Calculated properties

Formula & Symmetry & System & Theory & Remark & Volume [Å³ per atom] \\
\hline
trigonal TaSn$_4$S$_6$Se$_4$ & P3m1 & - & r²SCAN+D3(BJ)-ATM+SOC & - & 23.7 \\
rhombohedral GaAl$_4$PSb$_4$ & R3m & - & DFT (r2SCAN) & - & 27.5 \\
RbY2TlSe4 & P-6m2 & - & DFT (r2SCAN) & - & 29.9 \\
IrCo2Cu2Al & Imm2 & at 6 GPa & hybrid DFT (HSE06) & doubtful & 12.5 \\